Calculated properties

Within r2SCAN meta-GGA, CdPb3Sn2Se6 [Pm] (at 3 GPa) is found to have a cell volume per atom of 26.4 Å3/atom.